{"compound": "pristine (100) surface of TiN", "system": "Mo(CO)6 adsorbed on a full inhibitor layer of octylphosphonic acid (bound by OctPO3H2 → PC8H18O3* + ½ H2; 5.0 per nm²), less one molecule per cell,, 1.78 nm² cell", "method": "optB88-vdW//r²SCAN+rVV10", "remark": "not checked against measurements", "non-dissociative adsorption energy (negative if bound) [eV]": -0.70}
{"compound": "bare cubic TaN(100), distorted", "system": "reaction [C2H3O2]* + MoO2Cl2 → Cl* + [C2H3O2]MoO2Cl* at a full inhibitor layer of acetic acid (bound by AcOH → C2H3O2* + ½ H2; 5.2 per nm²), 1.54 nm² cell, gas at 10 Pa", "method": "transition-state theory on optB88-vdW//r²SCAN+rVV10", "remark": "not checked against measurements; an unconfirmed saddle; the adsorbed precursor is ionized, so this holds only at about one per cell; the ideal slab's distortion is peculiar to this cell; with estimated vibrations", "activation energy for reaction out of the adsorbed state from the Arrhenius equation at 400 °C [eV]": 1.11, "lg(k/s⁻¹) for the reaction starting from the adsorbed state, 400 °C": 2.4, "log10 of forward reaction events per site per second at 400 °C, disregarding the reverse reaction": -3.2}
{"compound": "(101) face of α-cristobalite (SiO2) bearing 4.9 single silanol groups per square nanometer", "system": "reaction O-H* + Ru(PhEt)(Et-chd) → O-Ru(PhEt)(Et-chd·H)* (Ru(PhEt)(Et-chd) = (1-ethyl-1,4-cyclohexadiene)(ethylbenzene)ruthenium), 1.63 nm² cell", "method": "r²SCAN+rVV10", "final-state (FS) bond length of the new H–C bond [Å]": 1.09, "final-state (FS) bond length of the new Ru–O bond [Å]": 2.18}
{"compound": "clean Cu(111)", "system": "reaction [C4H9S]* + Ru(C6H6)(chd) → [C4H9S]Ru(C6H6)* + chd (Ru(C6H6)(chd) = (benzene)(1,3-cyclohexadiene)ruthenium) at a full inhibitor layer of butanethiol (bound by BuSH → C4H9S* + ½ H2; 6.1 per nm²), less one molecule per cell,, 1.48 nm² cell, gas at 10 Pa", "method": "transition-state theory on rev-vdW-DF2//r²SCAN+rVV10", "remark": "not checked against measurements; from a constrained structure, not a true saddle; its electronic state is in doubt; with estimated vibrations", "lg(k/s⁻¹) for the reaction starting from the adsorbed state, 250 °C": -28.6}